Calculated properties

| formula | space group | theory | result |
|---|---|---|---|
| Sc6WO12 | R-3 | Boltzmann equation in r2SCAN | off-diagonal fraction κOD/κL at 300 K (BTE, r2SCAN) 14.00 %; κL anisotropy (max/min) at 300 K from the r²SCAN phonon BTE 1.33; κ_lat along the lowest-conductivity axis (T = 300 K, BTE, r²SCAN) 5.33 W m⁻¹ K⁻¹; mean relative phonon linewidth at 300 K (BTE, r2SCAN) 2.60 %; r²SCAN-calculated mean κph at 300 K 5.92 W m⁻¹ K⁻¹ |
| Lu2MoO6 | C2/c | Boltzmann equation in r2SCAN | off-diagonal fraction κOD/κL at 300 K (BTE, r2SCAN) 21.00 %; κL anisotropy (max/min) at 300 K from the r²SCAN phonon BTE 1.44; lattice thermal conductivity along the least conductive direction at 300 K (r2SCAN) 2.21 W m⁻¹ K⁻¹; mean relative phonon linewidth at 300 K (BTE, r2SCAN) 2.60 %; mean κ_lat at T = 300 K obtained by solving the phonon Boltzmann equation with r2SCAN force constants 2.60 W m⁻¹ K⁻¹ |